DFT results

- In<sub>2</sub>AlNAs<sub>2</sub>(100) slab [I-4m2], 5.9 Å film: LDA (remark: doubtful: it includes the strain energy of another functional's geometry) surface formation energy 0.89 J m-2
- Zr<sub>2</sub>Ag<sub>4</sub>Zn<sub>3</sub>(001) slab [Fmmm], 20.1 Å film: r²SCAN surface formation energy 1.27 J m-2
- Ni3N [P6322], (11-20) surface, 6.8 Å film: HSE06 (remark: doubtful: it includes the strain energy of another functional's geometry) surface formation energy 1.88 J m-2
- ZrTa<sub>3</sub>Al<sub>2</sub>C<sub>2</sub>(11-20) slab [P3m1], 7.8 Å film: HISS (remark: doubtful: it includes the strain energy of another functional's geometry) surface formation energy 2.88 J m-2
- Cu2InAlTe4 [I-4], (100) surface, 9.1 Å film: r²SCAN surface formation energy 0.64 J m-2
- ScHf<sub>4</sub>Rh<sub>5</sub>(101) slab [P4/mmm], 9.5 Å film: PET-MAD-S 1.6 (machine-learned potential) surface formation energy 2.32 J m-2
- thallium(I) triiodide(010) slab [Pnma], 15.5 Å film: HSE06 surface formation energy 0.03 J m-2
- Sc<sub>8</sub>C<sub>2</sub>N<sub>3</sub>(110) slab [C2/m], 5.5 Å film: HSE06 (remark: doubtful: it includes the strain energy of another functional's geometry) surface formation energy 1.69 J m-2
- LuAg<sub>4</sub>(101) slab [I4/m], 10.5 Å film: PBEsol surface formation energy 1.49 J m-2
- MgPtPdAl(110) slab [F-43m], 8.7 Å film: r²SCAN+SOC (remark: doubtful: it includes the strain energy of another functional's geometry) surface formation energy 1.25 J m-2
- CsTlF<sub>2</sub>(001) slab [C2/m], 5.4 Å film: LDA (remark: doubtful: it includes the strain energy of another functional's geometry) surface formation energy 0.24 J m-2
- Mg<sub>3</sub>La<sub>4</sub>Sc(110) slab [P4/mmm], 8.2 Å film: HSE06 (remark: doubtful: it includes the strain energy of another functional's geometry) surface formation energy 0.87 J m-2